Formula & Symmetry & Functional & Largest lasting moment of a d shell in the paramagnet [μB] & Largest instantaneous moment of a d shell [μB] & Mass enhancement of the quasiparticles \\
\hline
MgRhCuSn & F-43m, no. 216 & PBEsol+DMFT & 0.053 & 1.025 & 1.058 \\